double perovskite NbDySr2O6, evaluated at temperature T = 300 K by r²SCAN → phonon thermal conductivity in the a direction inside one 100 nm grain 2.2 W/mK, lattice thermal conductivity along the b axis within a single 100 nm grain 2.2 W/mK, κL along c in a single 100 nm grain 2.1 W/mK